Computed values

r2SCAN gives a B interstitial defect (B(i)) in Ti5Si3 [P6_3/mcm] (preferred site, B with 6 Ti nearest neighbors, B2H6 as B source and H2 as by-product) (remark: not checked against measurements) an energy of solution ΔE_sol (ZPE not included) of -0.94 eV and a ZPE-corrected solution energy of -1.28 eV.
optB86b-vdW on r2SCAN geometries gives an Os substitutional on Co (OsCo) in CoSi2 [Fm-3m] (rich limits from the elemental reference phases or the onset of spontaneous vacancy formation, neglecting secondary compound phases) (remark: not checked against measurements) a solution energy of Os under Co-rich conditions, relative to bulk Os of 1.43 eV and a solution energy of Os under Si-rich conditions, relative to bulk Os of 0.09 eV.
r2SCAN gives a Na substitutional on Si (NaSi) in ZrSi2 [Cmcm] (energetically preferred site among the inequivalent ones) (remark: not checked against measurements) a dissolution energy of Na with elemental bulk Na and Si as reference states of 1.73 eV.
RPBE on r2SCAN geometries gives a Cd substitutional on B (CdB) in TaB2 [P6/mmm] (remark: not checked against measurements) a dissolution energy of Cd with elemental bulk Cd and B as reference states of 6.75 eV.
r2SCAN gives a Ga substitutional on Si (GaSi) in NbSi2 [P6_222] (remark: not checked against measurements) a dissolution energy of Ga with elemental bulk Ga and Si as reference states of 0.36 eV.
RPBE on r2SCAN geometries gives an extra P atom in amorphous Zr41Si11N48 (relaxed from the largest voids, mean over sites) (remark: not checked against measurements; a learned potential made the glass) an E_sol (ref. bulk P) of -0.09 eV.
r2SCAN predicts that a S interstitial defect (S(i)) in TaC [Fm-3m] (most stable, S replaces an C atom and kicks it out, 1 C and 6 Ta around S, host C displaced off lattice sites, μ_S from H2S decomposing to give off H2) (remark: not checked against measurements; the small cell strains the interstitial, raising its energy) has an energy of solution ΔE_sol (ZPE not included) of 7.19 eV and a ZPE-corrected solution energy of 7.12 eV.
PBEsol on rescaled r2SCAN geometries gives Ar trapped at a vacancy of Al in IrAl [Pm-3m] (Ar next to 8 Ir and 6 Al, including the vacancy's formation, Ar taken from Ar gas, removed Al referred to the pure element) (remark: not checked against measurements; the real crystal is probably full of vacancies, unlike this ideal one) an energy of solution ΔE_sol (ZPE not included) of 8.22 eV and a ZPE-corrected solution energy (ZPE from r2SCAN) of 8.27 eV.
r2SCAN predicts that a Ge substitutional on C (GeC) in Ti3SiC2 [P6_3/mmc] (remark: not checked against measurements) has a Ge impurity formation energy, referenced to bulk Ge and diamond of 4.00 eV.
r2SCAN+rVV10 on rescaled r2SCAN geometries predicts that the V_Ru–B complex in RuO2 [P4_2/mnm] (B with 3 O neighbors, incl. vacancy formation, μ_B from α-B, μ_Ru from elemental Ru) (remark: not checked against measurements; run without spin, though r2SCAN would give the crystal moments) has an energy of solution ΔE_sol (ZPE not included) of -1.07 eV.
r2SCAN predicts that interstitial N in Ta2AlC [P63/mmc] (most stable site, N next to 3 Al and 2 Ta, N taken from N2 gas) (remark: not checked against measurements) has an energy of solution ΔE_sol (ZPE not included) of -1.60 eV and a ZPE-corrected solution energy of -1.57 eV.
PBEsol on r2SCAN geometries predicts that a Mo substitutional on Ir (MoIr) in IrO2 [P4_2/mnm] (rich limits from the elemental reference phases or the onset of spontaneous vacancy formation, neglecting secondary compound phases) (remark: not checked against measurements) has a solution energy of Mo under Ir-rich conditions, relative to bulk Mo of -3.01 eV and a solution energy of Mo under O-rich conditions, relative to bulk Mo of -5.66 eV.
RPBE on r2SCAN geometries predicts that a Cu substitutional on Si (CuSi) in NiSi2 [Fm-3m] (remark: not checked against measurements) has a dissolution energy of Cu with elemental bulk Cu and Si as reference states of -0.29 eV.
r2SCAN+rVV10 on rescaled r2SCAN geometries predicts that C trapped at a vacancy of Nb in NbN [P-6m2] (C next to 1 N, host N displaced off the lattice sites, including the vacancy's formation, C taken from diamond, removed Nb referred to the pure element) (remark: not checked against measurements) has an energy of solution ΔE_sol (ZPE not included) of 6.88 eV.
RPBE on rescaled r2SCAN geometries predicts that a B interstitial defect (B(i)) in NbC [Fm-3m] (lowest-energy site, B coordinated by 3 C and 1 Nb, referenced to α-rhombohedral B) (remark: not checked against measurements; the defect's cell may have distorted, which slightly raises its energy) has an energy of solution ΔE_sol (ZPE not included) of 3.11 eV.
PBEsol on r2SCAN geometries gives an extra La atom in amorphous Y2Si2O7 (charge +3, Fermi level at mid-gap, mean over cells' lowest sites) (remark: not checked against measurements; a learned potential made the glass) an E_sol (ref. bulk La) of -4.01 eV and a solution energy (atomic La reference) of -8.75 eV.
RPBE on r2SCAN geometries predicts that Os on Si's site in TiSi2 [Cmcm] (the lowest of the inequivalent sites, rich limits set by the pure elements or spontaneous vacancies, ignoring other compounds) (remark: not checked against measurements) has a solution energy of Os under Ti-rich conditions, relative to bulk Os of -0.24 eV and a solution energy of Os under Si-rich conditions, relative to bulk Os of 0.45 eV.
RPBE on r2SCAN geometries predicts that a Sc substitutional on Al (ScAl) in Ti2AlC [P6_3/mmc] (remark: not checked against measurements) has a dissolution energy of Sc with elemental bulk Sc and Al as reference states of 1.14 eV.
RPBE on r2SCAN geometries gives Mn on Si's site in MoSi2 [I4/mmm] (remark: not checked against measurements; may not be converged with the cell's size) a dissolution energy of Mn with elemental bulk Mn and Si as reference states of 1.51 eV.
r2SCAN+rVV10 on r2SCAN geometries predicts that an extra La atom in low-density amorphous SiO2 (q = +2, midgap Fermi level, mean over the most stable site in each supercell) (remark: not checked against measurements; the glass is a bond-switching model) has an E_sol (ref. bulk La) of -0.32 eV and a solution energy (atomic La reference) of -4.54 eV.
RPBE on r2SCAN geometries gives a Cd interstitial defect (Cd(i)) in WN [Pm-3m] (remark: not checked against measurements; it pushes an atom of W off its site) a dissolution energy of Cd, referenced to bulk Cd of 4.82 eV.
PBEsol on r2SCAN geometries predicts that In on Mo's site in MoC [P-6m2] (remark: not checked against measurements) has a dissolution energy of In with elemental bulk In and Mo as reference states of 5.23 eV.
r2SCAN gives a Rh substitutional on Ti (RhTi) in Ti2AlN [P6_3/mmc] (remark: not checked against measurements) a dissolution energy of Rh with elemental bulk Rh and Ti as reference states of 1.97 eV.
RPBE on r2SCAN geometries gives a Sn substitutional on Rh (SnRh) in RhSi [Pnma] (rich limits from the elemental reference phases or the onset of spontaneous vacancy formation, neglecting secondary compound phases) (remark: not checked against measurements) a solution energy of Sn under Rh-rich conditions, relative to bulk Sn of 3.28 eV and a solution energy of Sn under Si-rich conditions, relative to bulk Sn of 1.70 eV.